DFT results

crystal & space group & theory & remark & formation energy [eV/atom] & lab value \\
\hline
GeBiSbSe4 & I-4m2 & optB88-vdW & doubtful: it includes the strain energy of another functional's geometry & -0.17 & - \\
ordered Si0.5Ge2.5N4 & Pm & SevenNet-0 (machine-learned potential) & - & -0.28 & - \\
ordered Ta0.5Nb0.5C & Ama2 & LDA & doubtful: it includes the strain energy of another functional's geometry & -0.24 & - \\
ScGe2SbS5 & P3m1 & LDA & doubtful: it includes the strain energy of another functional's geometry & -0.76 & - \\
GaMn2Ni4Pb & R-3m & vdW-DF-cx & doubtful: it includes the strain energy of another functional's geometry & 0.00 & - \\
Rh21Pd6Ni & P4mm & PBE & - & 0.08 & - \\
Ge2Si2TaW & Cm & WC & doubtful: it includes the strain energy of another functional's geometry & -0.28 & - \\
Cd5Hg3S7Se & R3m & PET-OMat-S (machine-learned potential) & - & -0.45 & - \\
GaAl6PAs6 & Cm & r2SCAN & - & -0.62 & - \\
BaPt4Ti & F-43m & PET-OMat-S (machine-learned potential) & - & -0.37 & - \\
Cd2MgSe3 & P3m1 & PBE & doubtful: it includes the strain energy of another functional's geometry & -0.82 & - \\
Cd4O6PbSr & Cmmm & r2SCAN+rVV10 & doubtful: it includes the strain energy of another functional's geometry & -1.31 & - \\
B1 cadmium telluride & - & PBE & doubtful: it includes the strain energy of another functional's geometry & -0.26 & CdTe (F-43m): formation enthalpy -92 kJ/mol (298 K) \\
Ba3I8Sn & P3m1 & MACE-MPA-0 (machine-learned potential) & doubtful: it includes the strain energy of another functional's geometry & -1.59 & - \\
As6B3Ga2Y & P3m1 & LDA & - & 0.07 & - \\
CaB6 & Pm-3m & LDA & - & -0.39 & formation enthalpy -28.6 kcal/mol, or -0.177 eV/atom (298 K) \\